Computed values

- AlN(0001), with NH2 on three in four of the top Al atoms and NH3 on the rest, reaction N-H* + HfCp2Me2 → N-Hf(C5H5)2Me* + CH4 (HfCp2Me2 = bis(cyclopentadienyl)dimethylhafnium), 1.00 nm² cell, gas at 10 Pa: transition-state theory on optB88-vdW//r2SCAN+rVV10 (remark: r2SCAN+rVV10 missed its lab check on sticking probabilities; a higher saddle may lie on the way; an approximate top, which may be no true saddle; the polar slab has an unscreened field; the saddle may be that of another motion; with estimated vibrations) Arrhenius activation energy of the reaction from the adsorbed state (250 °C) 2.23 eV, log10 of the rate constant of the reaction from the adsorbed state in s⁻¹ (250 °C) -9.6, log10 of the reverse rate constant in s⁻¹ (250 °C) -7.0, log10 of the reaction probability per collision (250 °C) -19.9
- CN_ads → C_ads + N_ads on Rh(111) (C precoverage = 4.0 nm⁻²), slab cell with a surface area of 1.01 nm²: RPBE//rev-vdW-DF2 (remark: the layer rearranges into a higher form than its reference, and a lower one may exist) activation barrier from the adsorbed reactant 1.88 eV